Computed values

Nb3Re4Al2 (#139) (spin-orbit: if heavy) was studied in Ziman's formula (on r2SCAN's electron-phonon coupling, with PBEsol's spin-orbit correction), where its temperature coefficient of the phonon-limited resistivity at 300 K (r2SCAN, with any spin-orbit correction) equals 0.376 % per K.
Within Ziman's formula (on r2SCAN's electron-phonon coupling, with PBEsol's spin-orbit correction), CsHf3Bi4Sb (#156) is found to have a temperature coefficient of the phonon-limited resistivity at 300 K (r2SCAN, with any spin-orbit correction) of 0.341 % per K.
Within Ziman's formula (on r2SCAN's electron-phonon coupling, with PBEsol's spin-orbit correction), B2 HfRu (Pm-3m) (spin-orbit: if heavy) is found to have a temperature coefficient of the phonon-limited resistivity at 300 K (r2SCAN, with any spin-orbit correction) of 0.368 % per K.
Ta2CP (P63/mmc) (spin-orbit: if heavy) was studied in Ziman's formula (on r2SCAN's electron-phonon coupling, with PBEsol's spin-orbit correction), where its temperature coefficient of the phonon-limited resistivity at 300 K (r2SCAN, with any spin-orbit correction) equals 0.403 % per K.
Na4AgAu (#97) (spin-orbit: if heavy) was studied in Ziman's formula (on r2SCAN's electron-phonon coupling, with PBEsol's spin-orbit correction), where its temperature coefficient of the phonon-limited resistivity at 300 K (r2SCAN, with any spin-orbit correction) equals 0.345 % per K.